{"compound": "MnGa2S4", "space_group": "I-4", "system": "spins alternating (110) planes", "method": "DFT (PBE)", "magnetic moment per atom [μB/atom]": 0.00}